Simulation summary

Formula  Space group  Case  Functional  Remark  Result
CoCu2O3  Pmmn  600 K  r²SCAN+U  -  upper cut-off frequency enclosing 50% of the integrated spectral thermal conductivity κ(ω) 67 cm^-1; upper cut-off frequency enclosing 90% of the integrated spectral thermal conductivity κ(ω) 238 cm^-1
okayamalite (Ca2SiB2O7)  -  -  DFT (r2SCAN)  -  high-frequency edge of the phonon DOS 1345 cm^-1; highest long-wavelength LO phonon frequency ω_LO 1343 cm^-1; phonon band center 530 cm^-1; Θ_D from the first moment of the phonon DOS 1017 K; largest gap in the phonon spectrum 61 cm^-1; ZPVE 98.6 meV per atom
K3ReO2C4N4  P-1  holes  r²SCAN + SOC  The holes are so heavy that they may hop rather than move in bands, which the calculation assumes  S at carrier concentration 1e+18 cm⁻³ and T = 900 K 774 uV/K; S at carrier concentration 1e+19 cm⁻³ and T = 900 K 576 uV/K; S at carrier concentration 1e+20 cm⁻³ and T = 900 K 376 uV/K; S at carrier concentration 1e+21 cm⁻³ and T = 900 K 167 uV/K
Ca3BiAs  Pmmn  -  r²SCAN+rVV10  -  percent a-axis strain at 1% volumetric strain 0.22; percentage b-axis strain at 1% volumetric strain 0.41; axial strain ε_c (%) at a volume strain of 1% 0.38